{"compound": "Ir7Ni", "space_group": "Fm-3m", "method": "DFT (PBEsol)", "cell length a [angstrom]": 7.607, "density [g/cm^3]": 21.19, "mean NN distance [angstrom]": 2.690}